Simulation summary

| crystal | space group | method | theoretical energy band gap [eV] |
|---|---|---|---|
| PbZrO3 (lead zirconium oxide) | Amm2 | HSE06 hybrid DFT | 3.69 |
| manganese gold iodide (MnAuI6) | C2/m | HSE06 hybrid DFT | 0.00 |
| Mg-Ga-Al compound Mg5Ga12Al2 | C2/m | r2SCAN meta-GGA | 0.00 |
| Rb2KScF6 | P21/c | r2SCAN meta-GGA | 7.61 |